1. rhombohedral Bi2RuAlO6 in R-3, no. 148: r²SCAN heat of formation -1.67 eV/atom
2. orthorhombic VSnSb in Fddd, no. 70: PBE heat of formation -0.10 eV/atom
3. tetragonal InAl2N2As in I-4m2, no. 119: rev-vdW-DF2 heat of formation -0.47 eV/atom
4. triclinic ordered GaP0.25As0.5Sb0.25 in P1, no. 1, P1 ordering, 60% unlike pairs: PET-OMat-S (machine-learned potential) heat of formation -0.27 eV/atom
5. InB6P7 in Fmm2: PBE+D3 heat of formation 0.11 eV/atom
6. rhombohedral ordered In0.4Ga0.6Sb in R3m, no. 160: optB88-vdW (remark: doubtful: it includes the strain energy of another functional's geometry) heat of formation -0.10 eV/atom
7. monoclinic Sn3MoSe6Te2 in Pm, no. 6: PET-OMat-S (machine-learned potential) (remark: doubtful: it includes the strain energy of another functional's geometry) heat of formation -0.20 eV/atom
8. Ge3HfF10 in Pmmm: LDA (remark: doubtful: it includes the strain energy of another functional's geometry) heat of formation -2.63 eV/atom
9. trigonal Ge2InGaTe5 in P3m1, no. 156: SevenNet-l3i5 (machine-learned potential) (remark: doubtful: it includes the strain energy of another functional's geometry) heat of formation -0.16 eV/atom
10. LaPt2B in P6222: PBEsol (remark: doubtful: it includes the strain energy of another functional's geometry) heat of formation -0.87 eV/atom
11. NbTe2, sheet: LDA heat of formation -0.33 eV/atom
12. tetragonal TiAlN2 in P4/mmm, no. 123: MACE-MPA-0 (machine-learned potential) heat of formation -1.34 eV/atom